Within TASK, interstitial O near the interface of SiO2 on 4H-SiC(11-20) (1.4 Å into the 4H-SiC from interface 1, bonded to 2 Si at charge +2, bonded to 3 Si at charge -2) (remark: one site in one model; shallow levels aren't counted; includes a wider rearrangement of the stack; its rebonding leaves an atom further out short of a bond; the defect moves or rebonds away from this site) is found to have a stable charge with the Fermi level at the VBM of 4H-SiC of 1 e and a stable charge with the Fermi level at the CBM of 4H-SiC of 0.00 e.
Within optB88-vdW//rev-vdW-DF2, the elementary step SiHCl3* → SiHCl2* + Cl* on NiSi(111) (Ni/Si termination, CO precoverage 8.6 nm⁻²) (in-plane cell area 1.16 nm²) (remark: not checked against measurements; the surface itself rearranges; the layer rearranges into a higher form than its reference, and a lower one may exist) is found to have a reaction energy (each species adsorbed separately) of -0.05 eV.
Within LAK on r²SCAN geometries, an O atom (bonded to 2 In and 1 Zn; 2.99 Å from the defect) at an O vacancy (charge +2; the missing O was bonded to 2 In and 1 Ga; nearest metals In at 2.0 Å, Ga at 2.1 Å, In at 2.7 Å, Zn at 3.1 Å and Ga at 3.1 Å) in In-Ga-Zn oxide (amorphous, 4:1:1 metal atomic ratio) (remark: such values missed their lab check; a learned potential made the glass) is found to have a quadrupole coupling C_Q of ¹⁷O of 3.81 MHz.
Within r²SCAN+rVV10, the band of the rock of CH3 bonded to N (mixed with the antisymmetric N-C stretch of CH3 bonded to N; the 3rd highest in wavenumber of 3 such; 2 modes per cell) at the reacting site after the step SiMe3(NMe2) → SiMe3* + NMe2* on O-covered W(110) (2×1, 0.5 ML, threefold hollows) (in-plane cell area of 1.1 nm²) (remark: not checked against measurements; the product may have lower forms) is found to have an infrared intensity (per cell, field normal to the surface) of 0.5 km/mol.